First-principles data

formula & symmetry & system & theory & DOS near E$_{F}$ (about ±0.2 eV) [states/eV per atom] \\
\hline
Au2 Ge1 Na2 Pb1 (010) & Cm & t$_{film}$ = 9.3 Å & r2SCAN & 0.313 \\
B2 CoAl & Pm-3m & (110) surface, 6.0 Å film & PBE & 0.846 \\